Calculated properties

compound, space group, system, theory, remark, result
ruthenium dioxide, "P42/mnm, #136", "S bound to the Ru vacancy, S uptake from H2S with H2 evolution, at a site bordered by 3 O, counting the cost of creating the vacancy by moving one Ru to its elemental phase", DFT-r2SCAN, "not checked against measurements; run without spin, though r2SCAN would give the crystal moments", solution energy (without zero-point energy) 2.91 eV; solution energy (with zero-point energy) 2.86 eV
niobium disilicide, "P6222, #180", point defect Ta(i), PBEsol on r2SCAN geometries, not checked against measurements; it pushes an atom of Nb off its site, solution energy (against bulk Ta) 4.79 eV
TiAl3, I4/mmm, "Re on Ti's site, rich limits set by the pure elements or spontaneous vacancies, ignoring other compounds", DFT-r2SCAN, not checked against measurements, "solution energy (Ti-rich, Re from bulk Re) 0.46 eV; solution energy (Al-rich, Re from bulk Re) -1.28 eV"
intermetallic OsAl, "Pm-3m, #221", "point defect Mo(Al), element-rich limits at μi = μi(pure element) or where a vacancy formation energy reaches zero, other compounds neglected", RPBE on r2SCAN geometries, not checked against measurements, "solution energy (Os-rich, Mo from bulk Mo) -0.28 eV; solution energy (Al-rich, Mo from bulk Mo) 0.45 eV"